First-principles data

hexagonal Mg3BN3 (No. 176); rSCAN; harmonic average of the effective mass of holes over crystal directions: 1.892 m_0; relative total energy (P4/mmm phase taken as zero): -27.57 meV per atom
Na3Ir3Se5S (Cm); PBEsol (remark: doubtful); harmonic average of the effective mass of holes over crystal directions: 0.934 m_0
monoclinic ordered In0.25Ga0.25Al0.5P0.5Sb0.5 (No. 3); PBEsol (remark: doubtful: the gap is so narrow that the bands may be inverted); harmonic average of the effective mass of holes over crystal directions: 0.171 m_0
orthorhombic ordered Mg0.5Hg0.25Zn0.25Te0.25Se0.75 (No. 25); r2SCAN+D3(BJ) (remark: doubtful); harmonic average of the effective mass of holes over crystal directions: 0.327 m_0
rhombohedral ordered AlP0.125As0.75Sb0.125 (No. 160); LDA; harmonic average of the effective mass of holes over crystal directions: 0.295 m_0
Al2Ga2TiO8 (C2/m); PBEsol (remark: doubtful); harmonic average of the effective mass of holes over crystal directions: 3.509 m_0
trigonal TiW2O8 (No. 164); N12; harmonic average of the effective mass of holes over crystal directions: 4.010 m_0
triclinic MgCdZnSe2S (No. 1); HSE06; harmonic average of the effective mass of holes over crystal directions: 0.409 m_0; modulus of rigidity (Hill average): 21.13 GPa; polycrystalline Young's modulus (Hill): 56.36 GPa; maximum zone-centre vibrational frequency of the computational cell: 336.2 cm-1; excess enthalpy over a mechanical mixture of Cm MgCdZnSe3 and Cm MgCdZnS3: 0.535 meV per atom; polycrystalline Poisson's ratio ν (Hill average): 0.334
ZnInAsSe (R3m); r2SCAN+D4; harmonic average of the effective mass of holes over crystal directions: 0.132 m_0
triclinic ordered BiTeSe0.5S0.5 (No. 2); r2SCAN (remark: doubtful: the gap is so narrow that the bands may be inverted); harmonic average of the effective mass of holes over crystal directions: 0.492 m_0
CaBiO2I (Cmcm); r2SCAN (remark: doubtful: two programs disagree under PBEsol); harmonic average of the effective mass of holes over crystal directions: 0.856 m_0
Cd2YSbO6 (R3); r2SCAN; harmonic average of the effective mass of holes over crystal directions: 2.934 m_0
monoclinic Pb2Sn3HgSe6 (No. 8); rVV10; harmonic average of the effective mass of holes over crystal directions: 0.338 m_0
trigonal KHf2N3 (No. 164); LDA; harmonic average of the effective mass of holes over crystal directions: 0.434 m_0
monoclinic La4N2S2Se (No. 12); PBEsol; harmonic average of the effective mass of holes over crystal directions: 1.064 m_0
SrCu2Se2 (P-3m1); GAM; harmonic average of the effective mass of holes over crystal directions: 0.311 m_0
tetragonal In2AlP2As (No. 119); MN15-L; harmonic average of the effective mass of holes over crystal directions: 0.240 m_0
monoclinic K2PbSeTe (No. 11); r2SCAN; harmonic average of the effective mass of holes over crystal directions: 0.710 m_0
LiYRhSb (F-43m); LDA; harmonic average of the effective mass of holes over crystal directions: 0.322 m_0
trigonal Cs2ZrBr6 (No. 164); LDA (remark: doubtful); harmonic average of the effective mass of holes over crystal directions: 1.101 m_0
rhombohedral Zn7SeTe6 (No. 160); LDA; harmonic average of the effective mass of holes over crystal directions: 0.197 m_0
trigonal Al6NP4As (No. 156); PBEsol (remark: doubtful: the gap is so narrow that the bands may be inverted); harmonic average of the effective mass of holes over crystal directions: 0.328 m_0
hexagonal RbLuTe2 (No. 194); r2SCAN; harmonic average of the effective mass of holes over crystal directions: 0.398 m_0
orthorhombic SrSnO2 (No. 59); r2SCAN; harmonic average of the effective mass of holes over crystal directions: 1.574 m_0